Calculated properties

r2SCAN+rVV10 gives triclinic C<sub>18</sub>H<sub>42</sub>B<sub>20</sub> (space group P-1, #2) a volume per atom of 8.9 Å³/atom.